Formula, Symmetry, Case, Method, Result
tetragonal C2Ca, "I4/mmm, tetragonal", at 8 GPa, PBEsol+D3(BJ), theoretical Eg (direct) 1.738 eV
tetragonal LaOScSe2, "P4/nmm, tetragonal", on the lattice of LaInOSe2, DFT-HSE06, theoretical Eg (direct) 1.030 eV
monoclinic C2N2O6S2, "C2/c, monoclinic", at 1.5 GPa, DFT (LDA), theoretical Eg (direct) 3.661 eV
orthorhombic CCl2F3I, "Cmce, orthorhombic", +2.4% uniaxial strain along [001], HSE06+D3(BJ), theoretical Eg (direct) 3.277 eV; directionally averaged hole effective mass (harmonic mean) 1.348 m_e
tetragonal Ca2Sb2SeSr2, "I4/mmm, tetragonal", -, DFT-PBEsol, theoretical Eg (direct) 0.988 eV
orthorhombic ordered Sr0.5Ca0.5Y2O4, "Amm2, orthorhombic", -, M06-SX, theoretical Eg (direct) 5.225 eV
monoclinic ordered Rb0.5Li1.5S, "C2/m, monoclinic", -, TPSSh, theoretical Eg (direct) 4.114 eV
monoclinic ordered Sn0.75Si0.25SSe, "P2/m, monoclinic", on the lattice of Sn3GeS4Se4, evGW0@r2SCAN, theoretical Eg (direct) 1.926 eV
triclinic C9H8BrNO, "P-1, triclinic", at 2 GPa, r2SCAN0, theoretical Eg (direct) 4.906 eV
tetragonal NbO4Rb3, "I-42m, tetragonal", +3% biaxial strain in the (100) plane, evGW0@r2SCAN, theoretical Eg (direct) 5.275 eV
triclinic CaMg3N8Ti4, "P1, triclinic", -, BLYP, theoretical Eg (direct) 2.723 eV
Zr2Hf2S7Se, Cm, at 8 GPa, DFT-HSE06, theoretical Eg (direct) 0.601 eV